DFT results

At the a mean-field microkinetic model on r2SCAN+rVV10//rev-vdW-DF2 (worse than guessing on published processes) level, thermal ALD of Ru on Ru(0001) from Ru(EtCp)(dmpd), then chd (doses: 10 Pa for 2 s then 100 Pa for 10 s, with 5 s purges, chd: 1,3-cyclohexadiene, dmpd: 2,4-dimethylpentadienyl) (remark: this model missed its lab check; the model has no sink for the precursor's carbon, so any that stays limits growth; no growth of Ru, with solid C favoured; that may be false, as this functional puts deposition too far uphill) shows a net growth per cycle (GPC) of Ru at 100 °C of 0.00 atoms/nm², a net growth per cycle (GPC) of Ru at 200 °C of 0.00 atoms/nm², a net growth per cycle (GPC) of Ru at 300 °C of 0.00 atoms/nm² and a net growth per cycle (GPC) of Ru at 400 °C of 0.00 atoms/nm².